The (110) surface plane of Cu4OSe (space group #215) (film thickness 6.6 Å) was studied in r2SCAN+rVV10, where its ionization energy equals 5.3 eV. A (110)-cut slab of LiI (lithium iodide) (thickness of about 11 Å, with substitution of the outermost I by Br) was studied in PBE+D3(BJ)+SOC, where its ionization energy equals 4.9 eV. The (11-20) surface plane of MgGeN2 (magnesium germanium nitride) (space group #156) (film thickness 6.4 Å) was studied in PBE+D3, where its ionization energy equals 5.0 eV. The (100) surface plane of CdZn2S3 (space group #119) (film thickness 7.9 Å) was studied in PBE, where its ionization energy equals 6.0 eV. Within PBE+U, the (100) surface plane of MgTiO3 (magnesium metatitanate) (space group #12) (film thickness 19.0 Å) is found to have an ionization energy of 7.3 eV. The (11-20) surface of Cd2STe (space group P3m1) (4.3 Å film) was studied in PBE, where its ionization energy equals 5.8 eV. The (010) surface of AlGaAs2 (space group Cm) (6.0 Å film) was studied in rSCAN, where its ionization energy equals 5.7 eV. A free-standing 2D crystal of ordered AlTe0.5Se0.5 was studied in PBEsol (remark: doubtful), where its ionization energy equals 5.2 eV. A sheet of Sb3GaSe2S2Te2 was studied in PBEsol (remark: doubtful), where its ionization energy equals 4.9 eV. The (11-20) surface plane of ordered Na0.5Li2.5P (space group #156) (film thickness 8.6 Å) was studied in HSE06, where its ionization energy equals 3.9 eV. Within PBEsol, the (010) surface of AlBN2 (space group Pmc21) (20.1 Å film) is found to have an ionization energy of 5.3 eV. Within r2SCAN+rVV10, a free-standing 2D crystal of 2H-lead(II) iodide (1-layer) is found to have an ionization energy of 6.6 eV. The (100) surface of GeSiO4 (space group Cmmm) (6.1 Å film) was studied in PBEsol+D3(BJ), where its ionization energy equals 8.1 eV. Within LDA, the (010) surface of α-HGaO2 (space group Pnma) (7.4 Å film) is found to have an ionization energy of 7.0 eV. Within PBE, the (110) surface plane of CuAlTe2 (copper aluminum telluride) (space group #122) (film thickness 10.8 Å) is found to have an ionization energy of 5.0 eV. The (001) surface plane of γ-TaNO (film thickness 19.2 Å) was studied in r2SCAN, where its ionization energy equals 6.3 eV.